Calculated properties

| Crystal | Space group | System | Method | Remark | Result |
|---|---|---|---|---|---|
| silicon (100) (clean p(2×2) buckled-dimer starting surface, added fluorine coverage 13.5 nm⁻²) | - | one impact of a neutral 35 eV Ar atom, impinging normally, impact parameters 0.72 Å (F, 1.0 Å above the top) and 1.81 Å (Si, 0.2 Å below the top), slab 0 K | PBEsol on r2SCAN geometries | not checked against measurements; one trajectory, not a mean | post-impact energy of the relaxed slab and all species leaving it, kinetic energy excluded, with respect to the original slab and the isolated projectile 5.02 eV |
| HfSiO4 | I41/amd | Ni on Hf's site | HSE06 | this method missed its lab check on levels | ZPL (e⁻ capture at q = -1) 5.62 eV; relaxation energy E_rel (electron capture, initial charge -1) 1.09 eV; average phonon energy for electron capture in charge state -1 74 meV; lower bound on the Huang–Rhys factor S for electron capture in charge state -1 14.7; classical energy barrier to non-radiative electron capture by the defect in charge state -1 4.71 eV; peak photon energy emitted if electron capture by the -1 charge state is radiative 4.53 eV |
| the aqueous cleavage of the Mo-O bond of MoO2(OH)-OMoO2OH (a cluster model of MoO3) by HF2⁻ | - | 6 further explicit waters, etchant at 1 mol/L, a path on which the metal first binds the new group | r2SCAN-D4/SMD//B3LYP-D4 | this method missed its lab check; the metal has fewer neighbors than in many solids, so may react far more easily than its film; the metal may hold too few waters; ωB97M-V's barriers on metals are below measured ones; forms with a further bridge, which can be much lower, were left out | ΔG‡(25 °C, largest rise from reactants or any earlier minimum) 36.4 kJ mol⁻¹; log10 of the Eyring rate constant per bond (s⁻¹) at 25 °C and 1 M etchant 6.4 |
| reaction Ni(EtCp)2(g) + 4 SiH2I2(g) → NiSi2(s) + 2 cyclo[C(CHCH3)CHCHCHCH](g) + 2 SiI4(g) + 5 H2(g) | - | - | ωB97M(2) with measured sublimation enthalpies and rev-vdW-DF2's formation energy of the solid | the same calculation in ωB97M-V missed its lab check | ΔH_r at 298 K 1.11 eV |
| CuSbP2Se6 monolayer, CuInP2S6 structure type | - | in a form with the mobile ion in the middle plane, moved towards the other metal, on the polar form's lattice | PBEsol | not checked against measurements | energy measured from the polar state -23.3 meV per 10-atom cell |
| gaseous AlHF | - | name: fluorohydridoaluminium | binary-encounter-Bethe (BEB) theory on G0W0 levels//ωB97X-D3(BJ) | not checked against measurements | k_ion (Maxwellian electrons, k_BT = 2 eV) 2.2e-16 m³/s; k_ion (Maxwellian electrons, k_BT = 3 eV) 1.4e-15 m³/s; k_ion (Maxwellian electrons, k_BT = 5 eV) 7.8e-15 m³/s; k_ion (Maxwellian electrons, k_BT = 10 eV) 3.6e-14 m³/s |
| rock salt GaN with P on 2.08% of the anion sites | - | stress-free, Ga48PN47 cell | r2SCAN+rVV10 | - | ECN(Ga) 5.9; average bond length of Ga 2.112 Å; ECN(N) 5.9; average bond length of N 2.110 Å; ECN(P) 6.0; average bond length of P 2.284 Å |
| reaction [Au(HSO4)(H2O)3]²⁺ ⇌ [Au(HSO4)(OH)(H2O)2]⁺ + H⁺ in aqueous solution | - | ligand, in any protonation state: sulfate | DLPNO-CCSD(T)/CBS//B3LYP-D4 plus ωB97M-V/SMD solvation with no outer waters and a literature proton hydration energy | the same calculation in ωB97M-V/SMD missed its lab check; the method's mean absolute error on like measurements is 4.4 log units | pKa (25 °C) -17.7 |